{"formula": "substitutional C on the Si site with added H near the SiO2/4H-SiC{0001} interface", "case": "interface 2 (SiO2 on the carbon face, (000-1), of 4H-SiC), 3.8 Å into the 4H-SiC", "xc": "HSE06", "remark": "one site in one model; shallow levels aren't counted; the passivant doesn't stay bonded at the defect", "lowest-formation-energy charge state with the Fermi level at the valence band edge of 4H-SiC [e]": 1, "stable charge state at the CBM of 4H-SiC [e]": -1}